Computed values

GaAl5PAs5 in Cm, on the lattice of InAl5PAs5 | r2SCAN+D4 | calculated smallest direct gap: 1.974 eV
Cs₂AuInCl₆ in Pmn2₁, No. 31, at a pressure of 8 GPa | PBE | calculated smallest direct gap: 1.262 eV
2H-GaAs, under uniaxial strain of -0.75% in the [112̄0] direction | GW (G0W0 from PBE) | calculated smallest direct gap: 1.345 eV; vs experiment: unstrained GaAs (cubic, F-43m): band gap 1.42 eV (direct)
Hf₃SnO₈ in P4̄m2, No. 115 | WC | calculated smallest direct gap: 2.713 eV
Li₃SrInTe₄ in P4̄3m, No. 215 | PBE0 | calculated smallest direct gap: 2.460 eV
GeSiN₂O in Cm, No. 8, biaxially strained by -3.6% in the (001) plane, cell otherwise fixed | PBEsol | calculated smallest direct gap: 4.744 eV
KNbSe₂ in P6₃/mmc, No. 194, (0001) in-plane biaxial strain of -3% | GW (G0W0 from PBE) | calculated smallest direct gap: 1.635 eV
Ga₈P₇As in F4̄3m, No. 216 | TPSS | calculated smallest direct gap: 1.473 eV
akimotoite (MgSiO3) in R-3, -3% biaxial strain in the (0001) plane | WC | calculated smallest direct gap: 6.787 eV; vs experiment: unstrained MgSiO3 (enstatite, Pbca): band gap 8.8 eV (300 K, normal-incidence specular reflectance)
Al3As2Sb in I-4m2, on the lattice of Ga3As2Sb | PBE0 | calculated smallest direct gap: 2.603 eV
WMoSe₂Te₂ in P3m1, No. 156, at a pressure of 3 GPa | HSE06 | calculated smallest direct gap: 1.750 eV
CdSn5S6 in Pm | HSEsol | calculated smallest direct gap: 1.197 eV